First-principles data

According to r2SCAN+rVV10, Y₄TeS₂ [R3̄m] has a resistivity × MFP, worst axis of 150 ×10⁻¹⁶ Ω m² and a current spin polarisation P of 26 %. At the r2SCAN+U+rVV10 level, Fe₂OsBr₈ [C2/m] shows an electron effective mass along a direction 6° from the reciprocal axis c* of 2.5 m_e, a me* (6° from [100]) of 15 m_e and a conduction-band effective mass along b of 17 m_e. At the r²SCAN level, NbPdAl [I4mm] shows an imaginary part of the interband dielectric function at 0.5 eV of 14, an imaginary part of the interband dielectric function at 0.75 eV of 25, an imaginary part of the interband dielectric function at 1 eV of 32, an imaginary part of the interband dielectric function at 1.25 eV of 42, an imaginary part of the interband dielectric function at 1.5 eV of 32 and an imaginary part of the interband dielectric function at 2 eV of 23. According to r²SCAN, Sc₃IrGa₂AlGe₂ [Amm2] has a resistivity × MFP, worst axis of 36.9 ×10⁻¹⁶ Ω m². According to r²SCAN, Tb3GaO6 [Cmc21] has a CBM effective mass of 0.47 m_e. According to r²SCAN, Hf2InP [R3m] has a CIELAB lightness of 76, a CIELAB a* (+ red, − green) of 1, a color parameter b* of 0.00 and a chroma C* of 1. According to r²SCAN, Ti₃CP [Cmcm] has an average Bader charge of Ti of 1.34 e, an average Bader charge of C of -2.11 e and an average Bader charge of P of -1.90 e. According to r²SCAN, V₃Cr₂Au [P4/mmm] has a magnetic Curie temperature of 1510 K, a molecular-field ordering temperature of 2260 K, an asymptotic Curie temperature of -3710 K and a magnon energy bandwidth of 762 meV. According to r2SCAN+rVV10, Sr₃BiN [P6₃/mmc] has a formation energy per atom of -1.09 eV per atom. At the r2SCAN+rVV10 level, C₁₄H₁₈O₂ [P1̄] shows a calculated bandgap energy of 2.99 eV. At the r2SCAN+rVV10 level, RbAg₂AuS₂ [C2/m] shows an elastic constant C11 of 37.7 GPa, an elastic constant C12 of 20.7 GPa, an elastic constant C13 of 15.4 GPa, an elastic constant C22 of 48.3 GPa, an elastic constant C23 of 14.0 GPa and an elastic constant C33 of 15.5 GPa. According to r²SCAN, Mn₂ZrS₄ [P4₁22] has a magnetic moment per atom of 0.00 μB per atom. At the r2SCAN+U shifted to the HSE06 gap level, CoTe₂O₅ [Pnma] shows a long-wavelength refractive index of 2.11, an electronic dielectric constant of 4.44, a refractive index n (λ = 589 nm) of 2.18, a long-wavelength birefringence of 0.123, a birefringence value (Δn) at λ = 589 nm of 0.144 and an Abbe number of 20. At the r2SCAN+rVV10 level, Li₃Sc₃TiTe₈ [R3̄m] shows a centroid of the occupied Te 5p PDOS (E_VBM = 0) of -2.63 eV. At the r2SCAN+rVV10 level, Ba₂AuAs [R3m] shows a ΔE(VB1–VB2) of 0.00 eV. At the r²SCAN level, Pb(PF6)Br [P1] shows a formation energy per atom of -2.47 eV per atom.